Simulation summary

- amorphous WO3 with 4.1 × 10¹⁴ OH/cm² (model of W native oxide), MoO2Cl2 adsorbed on a full inhibitor layer of bis(dimethylamino)dimethylsilane (bound by SiMe2(NMe2)2 + 2 H* → SiC4H13N* + C2H7N; 2.0 per nm²), surface cell area 1.46 nm²: transition-state theory on r2SCAN+rVV10 (remark: not checked against measurements; one patch of a glass that a learned potential made; other bonds change too; with estimated vibrations) Arrhenius activation energy of molecular desorption (400 °C) 0.84 eV, log10 of the prefactor of molecular desorption in s⁻¹ (400 °C) 17.7, log10 of the rate constant of molecular desorption in s⁻¹ (250 °C) 9.6, log10 of the rate constant of molecular desorption in s⁻¹ (400 °C) 11.4, log10 of the rate constant of molecular desorption in s⁻¹ (550 °C) 12.6
- a-HfO2 with a surface OH coverage of 6.7 per nm², reaction O-H* + Hf(OtBu)4 → O-Hf(OtBu)3* + tBuOH (Hf(OtBu)4 = tetrakis(tert-butoxo)hafnium) at a full inhibitor layer of aniline (bound by aniline + OH* → C6H6N* + H2O; 4.2 per nm²), less one molecule per cell,, supercell area 1.19 nm², p_gas = 10 Pa: transition-state theory on optB88-vdW//r2SCAN+rVV10 (remark: not checked against measurements; a surface atom is drawn up, over an unknown barrier; one patch of a glass that a learned potential made; with estimated vibrations) log10 of the rate constant of desorption of the gaseous product in s⁻¹ (250 °C) 13.0